With r²SCAN, we obtain for Na replacing Pb (NaPb) in lead dioxide (space group No. 62) (1-in-8 replacement) a substitution energy E_sub of 4.59 eV.

Calculations on a substitutional Ta atom (TaNb) (16-fold site) in niobium (space group No. 194) (1-in-36 replacement) with optB88-vdW (remark: doubtful: it includes the strain energy of another functional's geometry) yield a substitution energy E_sub of 0.09 eV.

Calculations on Ga replacing Sn (GaSn) in TiRhCoSn (space group No. 216) (1-in-8 replacement) with MACE-MPA-0 (machine-learned potential) (remark: not the ground state) yield a substitution energy E_sub of -0.65 eV.

With HSE, we obtain for W substituting for Zr in Hf3Zr2CN4 (space group C2/m) (1 in 6) a substitution energy E_sub of 3.15 eV.

With GGA-PBEsol, we obtain for Ag replacing Bi (AgBi) in USbBi (space group No. 129) (1-in-8 replacement) a substitution energy E_sub of 0.54 eV.

Calculations on Nb replacing Al (Nb_Al) in V3Al (space group No. 223) (1-in-8 replacement) with HSE (remark: doubtful: it includes the strain energy of another functional's geometry) yield a substitution energy E_sub of 0.30 eV.

Calculations on Si substituting for As (site 2 of 2) in Cs2Mo3As3 (space group P-6m2) (1 in 12) with HSE yield a substitution energy E_sub of 1.32 eV.

With r2SCAN+rVV10, we obtain for Pb replacing In (PbIn) (site 4 of 5) in In5AlAs3Sb3 (space group No. 6) (1-in-10 replacement) (remark: doubtful) a substitution energy E_sub of 1.15 eV.

Calculations on Pb replacing As (PbAs) (site 1 of 2) in SrLaAs2O8 (space group No. 82) (1-in-4 replacement) with PET-MAD-S 1.6 (machine-learned potential) yield a substitution energy E_sub of 5.06 eV.

Calculations on Sb replacing Ag (SbAg) in Zr2AgSe4 (space group No. 141) (1-in-4 replacement) with HSE yield a substitution energy E_sub of 2.80 eV.

Calculations on Bi replacing Sn (BiSn) (site 1 of 2) in Pd12CuSn3 (space group No. 123) (1-in-6 replacement) with PET-OMAD-S (machine-learned potential) yield a substitution energy E_sub of 1.13 eV.

Calculations on Bi replacing P (BiP) in ZnSiPAs (space group No. 24) (1-in-8 replacement) with GGA-PBEsol yield a substitution energy E_sub of 1.66 eV.

Calculations on Ag replacing In (AgIn) in thortveitite-type indium germanate (1-in-6 replacement) with rVV10 (remark: doubtful: it includes the strain energy of another functional's geometry) yield a substitution energy E_sub of 5.07 eV.

Calculations on Ta replacing Zr (TaZr) in MgZrNi2Bi2 (space group No. 43) (1-in-4 replacement) with PET-MAD-S 1.6+D3(BJ) (machine-learned potential) yield a substitution energy E_sub of 2.14 eV.

With PET-OMat-S (machine-learned potential), we obtain for Cd replacing In (CdIn) (site 2 of 2) in Ti12AgIn3 (space group No. 123) (1-in-6 replacement) a substitution energy E_sub of 0.64 eV.

Calculations on In substituting for Ti in NiAs-type TiSe (space group P63/mmc) (1 in 18) with r²SCAN yield a substitution energy E_sub of 3.18 eV.

With SevenNet-l3i5+D3(BJ) (machine-learned potential), we obtain for As substituting for O (next to 4 La) in La2Sn2O7 (space group Fd-3m) (1 in 28) a substitution energy E_sub of 9.54 eV.

With HSE, we obtain for Hg replacing Al (HgAl) (site 1 of 2) in Ga3Al2BAs6 (space group No. 156) (1-in-6 replacement) (remark: doubtful: it includes the strain energy of another functional's geometry) a substitution energy E_sub of 2.38 eV.

With PET-MAD-S 1.6 (machine-learned potential), we obtain for Au replacing Cd (AuCd) (site 2 of 3) in Cd5HgO6 (space group No. 12) (1-in-15 replacement) a substitution energy E_sub of 3.06 eV.

With r²SCAN, we obtain for Nb substituting for Hf in HfTi3Al2 (space group P-3m1) (1 in 6) a substitution energy E_sub of 0.01 eV.

With r2SCAN+rVV10, we obtain for Pb substituting for In in CrPt6In (space group P4/mmm) (1 in 4) (remark: doubtful: it includes the strain energy of another functional's geometry) a substitution energy E_sub of 1.42 eV.

Calculations on Te replacing S (TeS) (site 2 of 3) in Sr2SiS4 (space group No. 11) (1-in-16 replacement) with HSE yield a substitution energy E_sub of 1.17 eV.

Calculations on In replacing Zn (InZn) (site 4 of 4) in HgZn2Se3 (space group No. 156) (1-in-12 replacement) with MACE-MPA-0 (machine-learned potential) yield a substitution energy E_sub of 0.50 eV.

Calculations on Sc replacing Ta (Sc_Ta) (site 2 of 3) in Ta3Nb2VC6 (space group No. 156) (1-in-12 replacement) with r2SCAN+SOC (remark: doubtful: it includes the strain energy of another functional's geometry) yield a substitution energy E_sub of -1.04 eV.

Calculations on Ca substituting for Sr in Sr2Cu4GeAs3 (space group C222) (1 in 6) with r²SCAN yield a substitution energy E_sub of 0.15 eV.

With r2SCAN+rVV10, we obtain for As replacing P (AsP) in NaAg2PS4 (space group No. 121) (1-in-4 replacement) a substitution energy E_sub of 1.01 eV.

With GGA-PBEsol, we obtain for S replacing O (SO) (site 2 of 4) in Sc2ZnO4 (space group No. 160) (1-in-16 replacement) a substitution energy E_sub of 3.51 eV.

With r2SCAN+rVV10, we obtain for Sb replacing Mn (SbMn) in Na2MnGeO4 (space group No. 7) (1-in-4 replacement) (remark: doubtful: it includes the strain energy of another functional's geometry) a substitution energy E_sub of 4.02 eV.

With MACE-MPA-0+D3(BJ) (machine-learned potential), we obtain for Zr substituting for Sc in ScSCl (space group Pmmn) (1 in 8) a substitution energy E_sub of 0.85 eV.

With HSE06+D3(BJ), we obtain for As replacing S (AsS) (site 2 of 3) in Pt4S3Se4Te (space group No. 1) (1-in-6 replacement) a substitution energy E_sub of 0.17 eV.

With r²SCAN, we obtain for P replacing S (P_S) (site 6 of 8) in Ta2WVS8 (space group No. 156) (1-in-24 replacement) (remark: doubtful: it includes the strain energy of another functional's geometry) a substitution energy E_sub of 1.82 eV.

With r2SCAN-L, we obtain for Hg substituting for Zn in Mg2LaZn3 (space group P6/mmm) (1 in 18) (remark: doubtful: it includes the strain energy of another functional's geometry) a substitution energy E_sub of 0.00 eV.